Mo₆Ir [R3̄] | r²SCAN | shear modulus μ: 106 GPa | Young's modulus: 284 GPa